Computed values

isolated Mn atom on a suspended pristine GaSe monolayer (adsorption site, 64-atom periodic sheet) was studied in HSE06+rVV10 on r2SCAN+rVV10 geometries, where its absolute HOMO level on the vacuum scale, atom side equals -5.11 eV and its LUMO energy referenced to vacuum at the atom-bearing face equals -4.07 eV. one V atom on free-standing monolayer 1H-MoS2 with a 21.8° tilt boundary of pentagons and heptagons, with Mo-Mo bonds (where it lands, in a periodic sheet of 120 atoms) was studied in HSE06+rVV10 on r2SCAN+rVV10 geometries (remark: the cell has a second, opposite boundary), where its absolute HOMO level on the vacuum scale, atom side equals -5.74 eV and its LUMO energy referenced to vacuum at the atom-bearing face equals -5.00 eV. Within HSE06+rVV10 on r2SCAN+rVV10 geometries, one Bi atom on free-standing monolayer 1T-PtS2 with one S vacancy in the upper face (where it lands from above, in a periodic sheet of 47 atoms) is found to have an absolute HOMO level on the vacuum scale, atom side of -6.13 eV and a LUMO energy referenced to vacuum at the atom-bearing face of -5.54 eV. an isolated Mn atom on suspended single-layer h-BN containing a hexavacancy (one hexagonal ring removed) (adsorption site, 66-atom periodic sheet) was studied in r2SCAN+rVV10, where its absolute HOMO level on the vacuum scale, atom side equals -5.24 eV and its LUMO energy referenced to vacuum at the atom-bearing face equals -3.46 eV. lone sodium atom on a free-standing one-layer 1H-WSe2 membrane with a small pore of two neighbouring missing Se columns (adsorption site, 77-atom periodic sheet) was studied in r2SCAN+rVV10, where its absolute HOMO level on the vacuum scale, atom side equals -4.62 eV and its LUMO energy referenced to vacuum at the atom-bearing face equals -4.14 eV. Co adatom on a free-standing 1T-PtS2 monolayer with a nearest-neighbour S divacancy across the layer, one vacancy in the top and one in the bottom face (adsorption site, 46-atom periodic sheet) was studied in r2SCAN+rVV10, where its absolute HOMO level on the vacuum scale, atom side equals -5.83 eV and its LUMO energy referenced to vacuum at the atom-bearing face equals -5.05 eV. Mn adatom on a free-standing 1T-HfSe2 monolayer with a nearest-neighbour Se divacancy across the layer, one vacancy in the top and one in the bottom face (adsorption site, 46-atom periodic sheet) was studied in HSE06+rVV10 on r2SCAN+rVV10 geometries, where its absolute HOMO level on the vacuum scale, atom side equals -4.79 eV and its LUMO energy referenced to vacuum at the atom-bearing face equals -4.53 eV. one Cu atom on free-standing pristine monolayer 1H-WSe2, at 4% biaxial tension (where it lands, in a periodic sheet of 81 atoms) was studied in HSE06+rVV10 on r2SCAN+rVV10 geometries (remark: the spin state depends on the k-mesh), where its absolute HOMO level on the vacuum scale, atom side equals -4.29 eV and its LUMO energy referenced to vacuum at the atom-bearing face equals -4.01 eV. Ti (single atom) / free-standing pristine 1L 1T-HfS2 (adsorption site, 48-atom periodic sheet) was studied in HSE06+rVV10 on r2SCAN+rVV10 geometries, where its absolute HOMO level on the vacuum scale, atom side equals -4.81 eV and its LUMO energy referenced to vacuum at the atom-bearing face equals -4.44 eV. Within HSE06+rVV10 on r2SCAN+rVV10 geometries, Y (single atom) / free-standing 1L h-BN with one V_B (adsorption site, 71-atom periodic sheet) is found to have an absolute HOMO level on the vacuum scale, atom side of -5.42 eV and a LUMO energy referenced to vacuum at the atom-bearing face of -1.81 eV. single Ir atom on freestanding 1H-MoTe2 monolayer with an Te divacancy formed by removing the top and bottom Te atoms of one column (adsorption site, 61-atom periodic sheet) was studied in r2SCAN+rVV10, where its absolute HOMO level on the vacuum scale, atom side equals -4.94 eV and its LUMO energy referenced to vacuum at the atom-bearing face equals -4.38 eV. isolated Sr atom on substrate-free single-layer h-BN with a 21.8° misorientation tilt boundary of pentagons and heptagons having homonuclear B-B bonds (at the site where it settles coming from above, 96 atoms per repeat unit of the sheet) was studied in HSE06+rVV10 on r2SCAN+rVV10 geometries (remark: the cell has a second, opposite boundary), where its absolute HOMO level on the vacuum scale, atom side equals -3.41 eV and its LUMO energy referenced to vacuum at the atom-bearing face equals -2.33 eV. one Ir atom on free-standing monolayer 1H-MoS2 with one S vacancy in the upper face, at 6% biaxial tension (where it lands from above, in a periodic sheet of 80 atoms) was studied in HSE06+rVV10 on r2SCAN+rVV10 geometries, where its absolute HOMO level on the vacuum scale, atom side equals -5.97 eV and its LUMO energy referenced to vacuum at the atom-bearing face equals -5.31 eV. Within HSE06+rVV10 on r2SCAN+rVV10 geometries, isolated Mo atom on substrate-free single-layer h-BN with a 21.8° misorientation tilt boundary of pentagons and heptagons having homonuclear B-B bonds (at the site where it settles coming from above, 96 atoms per repeat unit of the sheet) (remark: the cell has a second, opposite boundary) is found to have an absolute HOMO level on the vacuum scale, atom side of -4.40 eV and a LUMO energy referenced to vacuum at the atom-bearing face of -2.30 eV. Ca (single atom) / free-standing 1L h-BN with one V_B (adsorption site, 71-atom periodic sheet) was studied in HSE06+rVV10 on r2SCAN+rVV10 geometries, where its absolute HOMO level on the vacuum scale, atom side equals -4.91 eV and its LUMO energy referenced to vacuum at the atom-bearing face equals -3.69 eV. Ni adatom on free-standing 1H-MoS2 monolayer with a MoS_6 vacancy, one Mo removed with all six nearest S (adsorption site, 74-atom periodic sheet) was studied in HSE06+rVV10 on r2SCAN+rVV10 geometries, where its absolute HOMO level on the vacuum scale, atom side equals -6.10 eV and its LUMO energy referenced to vacuum at the atom-bearing face equals -5.47 eV. single Ru atom on freestanding 1H-MoSe2 monolayer with an Se divacancy formed by removing the top and bottom Se atoms of one column (adsorption site, 79-atom periodic sheet) was studied in r2SCAN+rVV10, where its absolute HOMO level on the vacuum scale, atom side equals -4.97 eV and its LUMO energy referenced to vacuum at the atom-bearing face equals -4.30 eV. W adatom on freestanding 1H-MoS2 (monolayer, ε = 4% biaxial tension) with one S vacancy on each side, nearest to each other (adsorption site, 79-atom periodic sheet) was studied in r2SCAN+rVV10, where its absolute HOMO level on the vacuum scale, atom side equals -5.62 eV and its LUMO energy referenced to vacuum at the atom-bearing face equals -5.05 eV. Within r2SCAN+rVV10, one Cu atom on free-standing monolayer 1H-WS2 with one W vacancy (where it lands, in a periodic sheet of 80 atoms) is found to have an absolute HOMO level on the vacuum scale, atom side of -5.44 eV and a LUMO energy referenced to vacuum at the atom-bearing face of -5.05 eV. single Cd adatom on a free-standing pristine 1H-MoSe2 monolayer (adsorption site, 81-atom periodic sheet) was studied in r2SCAN+rVV10, where its absolute HOMO level on the vacuum scale, atom side equals -5.45 eV and its LUMO energy referenced to vacuum at the atom-bearing face equals -4.03 eV. Within HSE06+rVV10 on r2SCAN+rVV10 geometries, one Ir atom on free-standing monolayer h-BN with a four-atom hole (one N and its three neighbours) whose 6 rim atoms each carry one H (where it lands, in a periodic sheet of 74 atoms) is found to have an absolute HOMO level on the vacuum scale, atom side of -5.45 eV and a LUMO energy referenced to vacuum at the atom-bearing face of -3.13 eV. Y (single atom) / free-standing pristine 1L 1T-PtS2 (adsorption site, 48-atom periodic sheet) was studied in r2SCAN+rVV10, where its absolute HOMO level on the vacuum scale, atom side equals -4.90 eV and its LUMO energy referenced to vacuum at the atom-bearing face equals -4.40 eV. lone calcium atom on a free-standing one-layer 1H-MoSe2 membrane with one missing Se atom in the top face (at the site where it settles coming from above, 80 atoms per repeat unit of the sheet) was studied in HSE06+rVV10 on r2SCAN+rVV10 geometries, where its absolute HOMO level on the vacuum scale, atom side equals -5.08 eV and its LUMO energy referenced to vacuum at the atom-bearing face equals -3.62 eV. an isolated Ti atom on suspended single-layer h-BN containing a V_B, strained 4% biaxially in tension (adsorption site, 71-atom periodic sheet) was studied in r2SCAN+rVV10, where its absolute HOMO level on the vacuum scale, atom side equals -3.95 eV and its LUMO energy referenced to vacuum at the atom-bearing face equals -2.32 eV. a single Au adatom on free-standing pristine monolayer h-BN under 2% biaxial tensile strain (adsorption site, 72-atom periodic sheet) was studied in r2SCAN+rVV10, where its absolute HOMO level on the vacuum scale, atom side equals -5.33 eV and its LUMO energy referenced to vacuum at the atom-bearing face equals -3.89 eV. isolated Rh atom on free-standing monolayer 1H-MoS2 containing a tilt grain boundary of misorientation angle 21.8° made of 5- and 7-membered rings with S-S homoelemental bonds (adsorption site, 120-atom periodic sheet) was studied in r2SCAN+rVV10 (remark: the cell has a second, opposite boundary), where its absolute HOMO level on the vacuum scale, atom side equals -5.50 eV and its LUMO energy referenced to vacuum at the atom-bearing face equals -5.44 eV. lone zinc atom on a free-standing one-layer 1H-WSe2 membrane with one missing Se atom in the top face (at the site where it settles coming from above, 80 atoms per repeat unit of the sheet) was studied in HSE06+rVV10 on r2SCAN+rVV10 geometries, where its absolute HOMO level on the vacuum scale, atom side equals -5.66 eV and its LUMO energy referenced to vacuum at the atom-bearing face equals -3.93 eV. Within r2SCAN+rVV10, single Mn atom on free-standing monolayer 1H-WS2 with a V_WS3 vacancy complex (one W and three neighbouring S, cut from the upper face) (at the site where it settles coming from above, 77 atoms per repeat unit of the sheet) is found to have an absolute HOMO level on the vacuum scale, atom side of -5.69 eV and a LUMO energy referenced to vacuum at the atom-bearing face of -5.38 eV. Within HSE06+rVV10 on r2SCAN+rVV10 geometries, Na (single atom) / free-standing pristine 1L 1T-PtSe2 (adsorption site, 48-atom periodic sheet) (remark: the spin state depends on the k-mesh) is found to have an absolute HOMO level on the vacuum scale, atom side of -4.07 eV and a LUMO energy referenced to vacuum at the atom-bearing face of -3.47 eV. lone chromium atom on a free-standing one-layer 1H-WS2 membrane with one missing S atom in the top face (at the site where it settles coming from above, 80 atoms per repeat unit of the sheet) was studied in HSE06+rVV10 on r2SCAN+rVV10 geometries, where its absolute HOMO level on the vacuum scale, atom side equals -5.31 eV and its LUMO energy referenced to vacuum at the atom-bearing face equals -4.27 eV. one Ti atom on free-standing monolayer 1H-WSe2 with a vacancy of one W and three of its Se neighbours (cut from the upper face) (where it lands from above, in a periodic sheet of 77 atoms) was studied in HSE06+rVV10 on r2SCAN+rVV10 geometries, where its absolute HOMO level on the vacuum scale, atom side equals -5.48 eV and its LUMO energy referenced to vacuum at the atom-bearing face equals -4.58 eV. Within HSE06+rVV10 on r2SCAN+rVV10 geometries, Y (single atom) / free-standing pristine 1L 1T-PtSe2 (adsorption site, 48-atom periodic sheet) is found to have an absolute HOMO level on the vacuum scale, atom side of -5.04 eV and a LUMO energy referenced to vacuum at the atom-bearing face of -4.21 eV.